Simulation summary

With rev-vdW-DF2, we obtain for Si in place of one Mo atom in the top plane of the stepped Mo(321) surface a vertical position of Si above the clean surface's outermost atoms of -0.02 Å, an off-site displacement of Si of 0.03 Å, a nearest-neighbor Si–Mo distance of 2.59 Å, a net charge on silicon (Bader partitioning) of -0.47 e and a largest atomic displacement in the host lattice of 0.09 Å.
Calculations on Al/Ru-terminated RuAl(110) with one Al atom 2.1 Å below the surface replaced by Si with rev-vdW-DF2 yield a vertical position of Si above the clean surface's outermost atoms of -2.16 Å, an off-site displacement of Si of 0.04 Å, a nearest-neighbor Si–Ru distance of 2.50 Å, a nearest-neighbor Si–Al distance of 2.99 Å, a net charge on silicon (Bader partitioning) of 0.69 e and a largest atomic displacement in the host lattice of 0.12 Å.
With rev-vdW-DF2, we obtain for interstitial silicon just below the Al/Sc-terminated (111) surface of Al<sub>3</sub>Sc (most stable subsurface site within 2.15 Å of the surface, 1.1 Si per nm²) (remark: metastable, as a structure with a displaced host atom lies lower) a vertical position of Si above the clean surface's outermost atoms of -0.41 Å, a nearest-neighbor Si–Al distance of 2.55 Å, a nearest-neighbor Si–Sc distance of 3.06 Å and a net charge on silicon (Bader partitioning) of -1.63 e.
Calculations on Si in place of one Mo atom 4.6 Å below the Mo/Si-terminated tetragonal MoSi2(110) surface with rev-vdW-DF2 yield a vertical position of Si above the clean surface's outermost atoms of -4.00 Å, an off-site displacement of Si of 0.56 Å, a distance from the Si atom to its nearest Si neighbor of 2.47 Å, a nearest-neighbor Si–Mo distance of 2.79 Å, a net charge on silicon (Bader partitioning) of -0.04 e and a largest atomic displacement in the host lattice of 0.31 Å.
With rev-vdW-DF2, we obtain for substitutional Si on one Al site 5.7 Å below the Al-terminated NiAl(100) surface a vertical position of Si above the clean surface's outermost atoms of -5.74 Å, an off-site displacement of Si of 0.02 Å, a nearest-neighbor Si–Ni distance of 2.41 Å, a nearest-neighbor Si–Al distance of 2.86 Å, a net charge on silicon (Bader partitioning) of 0.23 e and a largest atomic displacement in the host lattice of 0.08 Å.